First-principles data

(001)-oriented tetragonal BC2Y2 surface [I4/mmm, No. 139] by PBEsol => surface formation energy 1.77 J m-2
Na2ZnPtO4 [P2/m], (111) surface by r2SCAN => surface formation energy 1.01 J m-2